PBEsol run on CsKZn2P2 (space group P-3m1, no. 164) finished: electron effective mass m* = 0.40 m0
r2SCAN+D4 run on NaAgZnSiTe4 (space group I-4, no. 82) finished: electron effective mass m* = 0.16 m0
rVV10 run on ScFBrI (space group R3m, no. 160) (remark: doubtful) finished: electron effective mass m* = 1.28 m0
PBEsol run on Al2BiSbO8 (space group Immm, no. 71) finished: electron effective mass m* = 0.19 m0